Calculated properties

Task: estimate the MGGAC result for ordered SnPbSTe0.5Se0.5 (No. 6) (-1.2% uniaxial strain along [100]).
Answer: computed band gap 1.0 eV

Q: What does r2SCAN give for Ba2SrCu3O6 (No. 12) (+2.4% biaxial strain in the (100) plane) (remark: without LO-TO splitting)?
A: The top optical phonon is 413 cm⁻¹.

Task: estimate the PBEsol result for CdSb-type zinc monoarsenide (at 12 GPa) (remark: without LO-TO splitting).
Answer: top optical phonon 298 cm⁻¹

Task: estimate the r2SCAN result for Sc2SbS (R3m).
Answer: density of states within about 0.2 eV of the Fermi level 0.641 states/eV per atom, mean Fermi velocity 2.904 10⁵ m/s, Drude plasma energy (mean over directions) 2.860 eV, Drude plasma energy (in the basal plane) 3.228 eV, Drude plasma energy (along c) 1.922 eV and resistivity times mean free path, ρλ (mean over directions) 19.42 10⁻¹⁶ Ω m²

Task: estimate the HSE06 result for ordered Ga0.8Al0.2P0.4Sb0.6 (No. 8).
Answer: volume 25 Å³ per atom

Task: estimate the PBEsol result for K4H2ClBr (No. 10) (-3% biaxial strain in the (001) plane) (remark: without LO-TO splitting).
Answer: top optical phonon 637 cm⁻¹

Task: estimate the HISS result for ZnPt2In (No. 63).
Answer: density of states within about 0.2 eV of the Fermi level 0.185 states/eV per atom

Q: What does rev-vdW-DF2 give for ordered TiPtGe0.5Sn0.5 (No. 160)?
A: The energy of formation is -0.8 eV per atom.